Computed values

the Ba2GaSe (001) surface (space group Cmcm) (4.5 Å film) was studied in DFT-PBEsol, where its work function equals 2.05 eV.
Within optB88-vdW, the AgPd2Ti2 (100) surface (space group P4/mbm) (11.1 Å film) is found to have a work function of 4.10 eV.
Within DFT-r2SCAN, the HfIr2Mn (110) surface (space group Fm-3m) (8.9 Å film) is found to have a work function of 4.50 eV.
Within DFT-PBEsol, the Ge2Sn2Sr (10-11) surface (space group P-3m1) (10.6 Å film) is found to have a work function of 3.90 eV.
A film with its surfaces parallel to the (110) planes of CaMgY2 (about 8 Å thick (on the ordered crystal's own axes), with Ba for the outermost Ca) was studied in EV93, where its work function equals 2.38 eV.
Within DFT-HSE06, the Al2Cu4Ni (010) surface (space group Cm) (8.9 Å film) is found to have a work function of 4.49 eV.
Within DFT-PBEsol, the Mg2NbPd3 (101) surface (space group P4/mmm) (11.3 Å film) is found to have a work function of 4.06 eV.
the AlRu4Ta3 (11-20) surface (space group R-3m) (8.7 Å film) was studied in DFT-r2SCAN, where its work function equals 4.70 eV.